Calculated properties

crystal	symmetry	functional	remark	result
monoclinic Li6Mn2O5F3	Cc, no. 9	r2SCAN+U	-	E_f -2.5 eV per atom
Ho3Co11B4	P6/mmm	r2SCAN	4f moments left out	energy of antiparallel relative to parallel spins with identical cell and atomic positions 3.1 meV per magnetic atom; change in the magnetic energy difference (antiparallel minus parallel) per 1% volume increase 0.13 meV per magnetic atom; FM/AFM ratio of local magnetic moment magnitudes 1.02; volume change on going from antiparallel to parallel spin order 0.04 %